Computed values

RPBE on rescaled r2SCAN geometries run on molybdenum (Im-3m, No. 229), Al-Cl pair (Al on Mo's site and Cl on Mo's site), supercell, N_sites = 108 (remark: the same calculation in r2SCAN missed its lab check on indium's pairs in Cu and Ag; may not be converged with the k-mesh) finished: binding energy (of the most stable configuration found, positive if they attract) = 0.015 eV
r²SCAN run on ruthenium (P6_3/mmc, No. 194), Ti-F pair (Ti on Ru's site and F off-centre on a vacant Ru site), 96-site supercell, pair separation 3.58 Å, lattice-site separation 4.27 Å, 3 common host neighbors, F coordinated by 3 Ru (remark: this method missed its lab check on indium's pairs in Cu and Ag; may include binding to the vacancy beside F; the interaction reaches far, so further shells and periodic images may matter) finished: binding energy (positive if they attract) = -0.164 eV